First-principles data

h-BN, oxygen-oxygen pair (O_{N}–O_{N}), at the measured lattice, charge +1, spin 1/2, about Cs symmetry, nucleus: N with 3 B at 1.45 Å, 3.88 Å from the atom with the most spin, mean of 2 alike
functional: DD-PBE0 on HSE06 geometries
isotropic hyperfine parameter A_iso of ¹⁴N: 0.78 MHz
¹⁴N anisotropic hyperfine constant b (A∥ = a + 2b): 0.18 MHz
¹⁴N nuclear quadrupole coupling constant: -0.06 MHz
Voronoi spin population of the atom: 0.003 electrons

GaN, ruthenium in an interstitial position (Ru_{i}), charge +1, spin 1/2, about Cs symmetry, nucleus: N with 4 Ga at 1.90 to 2.07 Å and 1 Ru at 2.33 Å, 2.33 Å from the atom with the most spin
functional: PBEsol on HSE06 geometries
remark: this charge is never the stable one
isotropic hyperfine parameter A_iso of ¹⁴N: 50.4 MHz
¹⁴N anisotropic hyperfine constant b (A∥ = a + 2b): 3.64 MHz
¹⁴N nuclear quadrupole coupling constant: 0.82 MHz
Voronoi spin population of the atom: 0.089 electrons

AlN, technetium-on-aluminum substitution (Tc_{Al}), charge +2, spin 1, about C3v symmetry, nucleus: N with 1 Tc at 1.89 Å and 3 Al at 1.95 to 1.97 Å, 1.89 Å from the atom with the most spin, mean of 3 alike
functional: HSE
isotropic hyperfine parameter A_iso of ¹⁴N: -1.07 MHz
¹⁴N anisotropic hyperfine constant b (A∥ = a + 2b): -1.74 MHz
¹⁴N nuclear quadrupole coupling constant: 1.30 MHz
electric field gradient asymmetry parameter: 0.37
Voronoi spin population of the atom: 0.085 electrons
integrated p spin density inside the atomic PAW sphere: 0.041 electrons